NbTiGe$_{2}$ (010) surface (space group Cmmm), 4.7 Å thick / PW91 / density of states within about 0.2 eV of the Fermi level: 0.692 states/eV per atom
PdPt$_{3}$Mo$_{2}$ (110) surface (space group Pmm2), 4.5 Å thick / GGA-PBEsol / density of states within about 0.2 eV of the Fermi level: 0.835 states/eV per atom